First-principles data

* Pbcn-phase HfO2 with Ce substituting 6.25% of the cations, epitaxial constraint: polar phase (111), biaxial strain +2%, orientation of lowest energy for this phase, 1 SQS, Hf30Ce2O64: GGA-PBEsol (remark: not checked against measurements) smallest pseudocubic lattice constant 5.030 Å, intermediate pseudocubic lattice constant 5.210 Å, longest pseudocubic lattice constant 5.532 Å
* SiBrCl3 on the Si-terminated (10-12) surface of NbSi2: rev-vdW-DF2 ΔZPVE on adsorption 0.02 eV, net QTAIM charge on the adsorbate -0.04 e, adsorption-induced work function shift Δφ for a surface area of 1.53 nm² per adsorbate -0.10 eV, highest harmonic wavenumber of the adsorbate 589 cm⁻¹
* isolated neutral C–Mn diatomic system, lowest potential curve found, separated-atom asymptote set to zero: scalar-relativistic CCSD(T) (remark: not checked against measurements) V(r = 0.35 Å) 884.2 eV, V(r = 0.4 Å) 634.8 eV, V(r = 0.45 Å) 465.8 eV, V(r = 0.5 Å) 342.6 eV, V(r = 0.6 Å) 184.0 eV, V(r = 0.7 Å) 100.3 eV
* vacant O site in amorphous Ga–Zn oxide (Ga:Zn = 2:1), sample #1, 168 atoms: HSE06 + transition-state theory with r2SCAN prefactors (remark: a learned potential made the glass; not checked against measurements) log10 defect diffusivity (cm²/s), 100 °C, E_F at conduction band minimum, trapping at q = 0 -32.9, log10 defect diffusivity (cm²/s), 200 °C, E_F at conduction band minimum, trapping at q = 0 -26.1, log10 defect diffusivity (cm²/s), 300 °C, E_F at conduction band minimum, trapping at q = 0 -21.6, log10 defect diffusivity (cm²/s), 400 °C, E_F at conduction band minimum, trapping at q = 0 -18.5
* an isolated pair of neutral Se and W atoms, lowest electronic state found, head-on collision, by centre-of-mass energy: scalar-relativistic MP2 (remark: not checked against measurements) classical turning point at 1000 eV 0.672 Å
* an isolated pair of neutral Cl and W atoms, lowest electronic state found, spin-unrestricted: scalar-relativistic Hartree-Fock (remark: unlike r2SCAN's) number of excess majority-spin electrons at a distance of 0.4 Å 3, number of excess majority-spin electrons at a distance of 0.45 Å 3, number of excess majority-spin electrons at a distance of 0.5 Å 3, number of excess majority-spin electrons at a distance of 0.9 Å 3, number of excess majority-spin electrons at a distance of 1.1 Å 3, number of excess majority-spin electrons at a distance of 1.3 Å 3
* diamond-cubic germanium [Fd-3m, #227], substitutional Zn (ZnGe), net charge -2 per defect, number density 1 x 10^20/cm^3, scattering by free charge carriers excluded: HSE06 (partly with r2SCAN force constants) + T-matrix and Boltzmann transport (remark: the same calculation in r2SCAN missed its lab check on dopants that give free carriers) lattice thermal conductivity at room temperature with defect scattering from the mass difference only 66.2 W/(m K), phonon thermal conductivity at room temperature with defect-induced force-constant changes but no mass difference 48.7 W/(m K)
* clean Si(001)-2x1, reaction GeH3Cl(g) → GeH3* + Cl* (dissociative adsorption; the two halves go to facing atoms of two dimer rows) at whichever two nearby dimer atoms give the lowest path (bare Si and bare Si), slab model with a 2.36 nm² lateral cell: HSE06-D3(BJ)//r2SCAN+rVV10 (remark: not checked against measurements; a state with two lone dangling bonds may have a lower, spin-polarized form) reaction energy ΔE, separated reactants → product -2.50 eV